First-principles data

[PW91] HfGeO4 (space group P-42_1m, no. 113) (remark: doubtful: it includes the strain energy of another functional's geometry): energy of formation = -2.5 eV per atom
[MACE-MPA-0 (machine-learned potential)] Hf5C5O2 (space group C2/m): energy of formation = -1.3 eV per atom
[PBE] Ti3Fe5B2 (space group P4/mbm, no. 127): energy of formation = -0.5 eV per atom
[vdW-DF-cx] ScGe2InTe5 (space group P3m1, no. 156): energy of formation = -0.5 eV per atom
[PBE+U] Ba3VRhO6 (space group C2/c, no. 15): energy of formation = -2.6 eV per atom
[PBE] Hf2SnGeO8 (space group Cmmm, no. 65) (remark: doubtful: it includes the strain energy of another functional's geometry): energy of formation = -2.4 eV per atom
[r2SCAN] SnGeSeTe (space group Pmm2, no. 25) (remark: doubtful: it includes the strain energy of another functional's geometry): energy of formation = -0.2 eV per atom
[r2SCAN] GeSc2SeTe3 (space group Imm2): energy of formation = -1.0 eV per atom
[PBE] NbP (space group I4_1md, no. 109): energy of formation = -1.0 eV per atom
[rev-vdW-DF2] Hf2SSeTe2 (space group P3m1): energy of formation = -1.2 eV per atom
[LDA] Zr3TiSe8 (space group Pmm2) (remark: doubtful: it includes the strain energy of another functional's geometry): energy of formation = -1.2 eV per atom
[PET-OMat-S (machine-learned potential)] TaNbP2 (space group P1): energy of formation = -1.0 eV per atom
[PET-OMat-S (machine-learned potential)] InSnTe2 (space group P4/mmm, no. 123): energy of formation = -0.3 eV per atom
[r2SCAN] CoAg (space group Pm-3m, no. 221): energy of formation = 0.6 eV per atom
[PBE] NiFe7N2 (space group P4/mmm, no. 123): energy of formation = 0.0 eV per atom
[LDA] ordered AlP0.5As0.5 (space group R3m, no. 160): energy of formation = -0.5 eV per atom
[PBE+U] Mn2SbVO6 (space group P-1, no. 2): energy of formation = -2.1 eV per atom
[r2SCAN] Ti2NiSi6 (space group I4/mmm): energy of formation = -0.4 eV per atom
[r2SCAN] GaSb (space group I-4m2, no. 119) (remark: doubtful: it includes the strain energy of another functional's geometry): energy of formation = 0.1 eV per atom [experiment: GaSb (F-43m): formation enthalpy -0.217 eV/atom (298 K)]
[LDA] Zr3Ti3In2C2 (space group P4mm): energy of formation = -0.6 eV per atom
[PBE] Ti4S3SeTe4 (space group P3m1, no. 156) (remark: doubtful: it includes the strain energy of another functional's geometry): energy of formation = -1.1 eV per atom
[LDA] ordered Sn0.5Ge0.5O (space group Cm, no. 8) (remark: doubtful: it includes the strain energy of another functional's geometry): energy of formation = -1.3 eV per atom
[PBE] GeSnS2Se2, atomically thin sheet: energy of formation = -0.3 eV per atom
[PBE] MgCr2Ni4Ge6 (space group Cmmm, no. 65): energy of formation = -0.2 eV per atom
[PBE] Cu2AuIn (space group F-43m): energy of formation = 0.0 eV per atom
[MACE-MPA-0 (machine-learned potential)] RuNi3Si8 (space group R-3m, no. 166): energy of formation = -0.4 eV per atom
[PBE] Ni4Hg3Si3 (space group Pm) (remark: doubtful: it includes the strain energy of another functional's geometry): energy of formation = -0.1 eV per atom
[SCAN] Pb2ZrTiO6 (space group I4mm, no. 107) (remark: doubtful: it includes the strain energy of another functional's geometry): energy of formation = -2.7 eV per atom
[SevenNet-l3i5 (machine-learned potential)] ZrTaTi6Si8 (space group Pmm2, no. 25): energy of formation = -0.5 eV per atom
[rev-vdW-DF2] ordered MoSe0.5Te1.5 (space group P-6m2, no. 187), P3m1-ordered, unlike-pair fraction 15%: energy of formation = -0.3 eV per atom
[PBEsol] HfNb3WC5 (space group R3m, no. 160): energy of formation = -0.6 eV per atom
[PET-MAD-S 1.6 (machine-learned potential)] ordered Sn0.25Ge0.375Si0.375 (space group Cm, no. 8): energy of formation = 0.1 eV per atom